Calculated properties

## wurtzite AlN in P63mc, Y on Al's site next to Zr on Al's site, charge -1, spin 1, about Cs symmetry, nucleus: Al with 4 N at 1.86 to 1.94 Å, 3.31 Å from the atom with the most spin
HSE06 hybrid DFT results
remark: sensitive to the k-mesh; the isotropic part lacks core polarization
smallest-magnitude principal value of the ²⁷Al hyperfine tensor: 4.18 MHz
principal ²⁷Al hyperfine coupling of second-largest magnitude: 4.50 MHz
aluminum-27 A-tensor principal value with the largest magnitude: 5.30 MHz